According to DFT (r2SCAN), the (0 1 0) facet of CuGeB₆ in Cmce has a work function of 5.26 eV. At the r²SCAN+rVV10 level, the (0001) facet of Zr₄YK₆Se₁₀ in R3̄m shows a work function of 3.04 eV. According to DFT (r2SCAN), the (0 0 1) facet of Ti₅C₄N in I4/m has a work function of 3.97 eV. According to DFT (r2SCAN), the (101̄1) facet of HfThN₂ in R3̄m has a work function of 3.32 eV.